Calculated properties

formula & symmetry & theory & electron group velocity at the Fermi surface [10⁵ m/s] \\
\hline
Y3Ni4Ga7 & Immm & r²SCAN & 4.21 \\
KPt2Cu2Sb2 & R-3m & r²SCAN & 7.00 \\
orthorhombic Au₃InK₂ & Pmma, orthorhombic & r²SCAN & 6.88 \\
orthorhombic GeIrTi & Pnma, orthorhombic & r²SCAN & 2.26 \\
hexagonal AlPtTh & P-62m, hexagonal & r²SCAN & 4.39 \\
hexagonal CdPtTh & P-62m, hexagonal & r²SCAN & 4.48 \\
Zr8Ti2Sb7 & Pnnm & r²SCAN & 2.08 \\
monoclinic CoMgRuSc₅ & Cm, monoclinic & r²SCAN & 1.49 \\